Computed values

| Formula | Method | Remark | Work of separation [J/m²] |
|---|---|---|---|
| TaC (100) [Fm-3m]/SrSnO3 (001) [Pnma] junction | r²SCAN+rVV10 | this method failed a lab check: work of separation | 2.25 |